Simulation summary

[HISS] carbon disulfide in P4_2/mnm, at 1 GPa (remark: doubtful): hole mass (harmonic mean over directions) = 0.808 m_e